Simulation summary

Compound, Space group, Case, Theory, Remark, Result, lab value
hcp Ru, P63/mmc, at 8 GPa, r²SCAN, -, lowest optical phonon at the zone centre (negative if imaginary) 198.6 cm⁻¹, -
W2SeTe3, -, "ultrathin sheet, uniaxially strained in-plane by +3%, normal to a shortest lattice vector", PBE, -, transverse strain in the plane -0.465 %, -
AgZn3, P-6m2, +1.2% (0001) biaxial strain, LDA (VWN), doubtful, density of states within about 0.2 eV of the Fermi level 0.225 states/eV per atom; mean Fermi velocity 11.81 10⁵ m/s, -
bcc strontium, -, -, revPBE, -, elastic constant C44 12.03 GPa; Poisson's ratio (Hill average) 0.309, "Sr (fcc, Fm-3m): Poisson's ratio 0.28 (polycrystal, derived from measured elastic moduli)"